Calculations on Cr_Zn in wurtzite OZn (P63mc) (charge +1, spin 3/2, about Cs symmetry, nucleus: Cr with 4 O at 1.88 to 1.92 Å, part of the defect and with the most spin) with HSE06 (remark: transition-metal guests' couplings missed their lab check; the orbital term is left out, and may be large) yield an isotropic component of the chromium-53 hyperfine tensor of 27.4 MHz and an anisotropic hyperfine constant b of ⁵³Cr (A∥ = a + 2b) of 4.41 MHz.
With HSE06, we obtain for Cr_Sn in rutile O2Sn (P42/mnm) (charge -1, spin 3/2, about D2h symmetry, nucleus: Cr with 6 O at 2.02 to 2.03 Å, part of the defect and with the most spin) (remark: transition-metal guests' couplings missed their lab check; the orbital term is left out, and may be large) an isotropic component of the chromium-53 hyperfine tensor of 31.2 MHz and an anisotropic hyperfine constant b of ⁵³Cr (A∥ = a + 2b) of 1.06 MHz.